Calculated properties

Within transition-state theory on r2SCAN+rVV10 (no better than guessing on published processes), the initial uptake of Mo(C6H6)2 with no inhibitor on bare Co(0001) versus amorphous SiO2 with 4.1 OH per nm² (precursor at 10 Pa) (remark: this method missed its lab check on sticking probabilities; first steps on ideal surfaces, not a film's selectivity; one patch of a glass that a learned potential made; the limits are for a further step that takes 1 s or no time; the slab has a lower form; this approach missed its lab check on selectivity; uptake on Co(0001) may be too high; uptake on SiO2 may be too low) is found to have a lower limit of log10 of the uptake rate on Co(0001) over that on SiO2 (150 °C) of 4.4, a lower limit of log10 of the uptake rate on Co(0001) over that on SiO2 (250 °C) of 4.4, a lower limit of log10 of the uptake rate on Co(0001) over that on SiO2 (350 °C) of 4.4, a upper limit of log10 of the uptake rate on Co(0001) over that on SiO2 (150 °C) of 7.3, a upper limit of log10 of the uptake rate on Co(0001) over that on SiO2 (250 °C) of 9.4 and a upper limit of log10 of the uptake rate on Co(0001) over that on SiO2 (350 °C) of 10.7.